Computed values

Task: estimate the rVV10 result for an ultrathin sheet of HfTeSe4 (C2/m, no. 12) (3L).
Answer: hole mass (harmonic mean over directions) 0.169 m_e